- SrY3Ru [P63/mmc]: DFT (r2SCAN) minimum yttrium–ruthenium bond distance d_min 2.73 Å, minimum strontium–yttrium bond distance d_min 3.86 Å
- MnFeP2O8 [P21/m, monoclinic]: r2SCAN+U minimum phosphorus–oxygen bond distance d_min 1.51 Å, minimum manganese–oxygen bond distance d_min 1.85 Å, minimum iron–oxygen bond distance d_min 1.94 Å
- calcium manganese tantalum oxide (Ca2MnTa2O8) [C2/c, monoclinic]: r2SCAN+U minimum tantalum–oxygen bond distance d_min 1.86 Å, minimum manganese–oxygen bond distance d_min 2.13 Å, minimum calcium–oxygen bond distance d_min 2.21 Å
- strontium iridium gold germanide (Sr2Ir3AuGe4) [P-4m2, tetragonal]: DFT (r2SCAN) minimum iridium–germanium bond distance d_min 2.47 Å, minimum gold–germanium bond distance d_min 2.58 Å, minimum strontium–germanium bond distance d_min 3.31 Å
- C12H8CuMo3N4O11 [P-1, triclinic]: r2SCAN+rVV10 minimum carbon–hydrogen bond distance d_min 1.08 Å, minimum carbon–nitrogen bond distance d_min 1.30 Å, minimum carbon–oxygen bond distance d_min 1.36 Å, shortest C–C bond length 1.38 Å, minimum molybdenum–oxygen bond distance d_min 1.69 Å, minimum copper–oxygen bond distance d_min 1.95 Å
- Ba-Sr-Zn compound BaSr5Zn6 [Cmmm, orthorhombic]: DFT (r2SCAN) minimum strontium–zinc bond distance d_min 3.34 Å, minimum barium–zinc bond distance d_min 3.43 Å
- Fe-Rh-Pd compound Fe4Rh2Pd3 [P-3m1, trigonal]: DFT (r2SCAN) shortest Fe–Fe bond length 2.46 Å, minimum iron–palladium bond distance d_min 2.49 Å, minimum iron–rhodium bond distance d_min 2.52 Å
- scandium titanium nitride (ScTiN2) [P4/mmm, tetragonal]: DFT (r2SCAN) minimum scandium–nitrogen bond distance d_min 2.17 Å, minimum titanium–nitrogen bond distance d_min 2.17 Å
- thallium yttrium actinium telluride (Tl3YAc2Te6) [C2/m, monoclinic]: r2SCAN+rVV10 minimum yttrium–tellurium bond distance d_min 3.12 Å, minimum actinium–tellurium bond distance d_min 3.31 Å, minimum thallium–tellurium bond distance d_min 3.43 Å
- Na2CsSbCl6 [R3, rhombohedral]: r2SCAN+rVV10 minimum antimony–chlorine bond distance d_min 2.60 Å, minimum sodium–chlorine bond distance d_min 2.70 Å, minimum cesium–chlorine bond distance d_min 3.34 Å
- calcium nickel ruthenium arsenide (CaNiRuAs2) [I-4m2, tetragonal]: DFT (r2SCAN) minimum nickel–arsenic bond distance d_min 2.39 Å, minimum ruthenium–arsenic bond distance d_min 2.39 Å, minimum calcium–arsenic bond distance d_min 3.17 Å
- K2NpPuBr8 [P-1]: r2SCAN+rVV10 minimum plutonium–bromine bond distance d_min 2.81 Å, minimum neptunium–bromine bond distance d_min 2.83 Å, minimum potassium–bromine bond distance d_min 3.16 Å
- Sr-Ga-Sn compound Sr2Ga5Sn [Cmcm, orthorhombic]: DFT (r2SCAN) shortest Ga–Ga bond length 2.50 Å, minimum gallium–tin bond distance d_min 2.70 Å, minimum strontium–gallium bond distance d_min 3.32 Å, minimum strontium–tin bond distance d_min 3.44 Å
- sodium lithium plutonium chloride (NaLiPuCl5) [C2/c, monoclinic]: r2SCAN+rVV10 minimum lithium–chlorine bond distance d_min 2.33 Å, minimum plutonium–chlorine bond distance d_min 2.70 Å, minimum sodium–chlorine bond distance d_min 2.77 Å
- francium lithium lutetium iodide (Fr2LiLuI6) [Fm-3m, cubic]: r2SCAN+rVV10 minimum lutetium–iodine bond distance d_min 2.95 Å, minimum lithium–iodine bond distance d_min 2.96 Å, minimum francium–iodine bond distance d_min 4.18 Å
- La3GeC [Pmc21, orthorhombic]: DFT (r2SCAN) minimum lanthanum–carbon bond distance d_min 2.54 Å, minimum lanthanum–germanium bond distance d_min 3.25 Å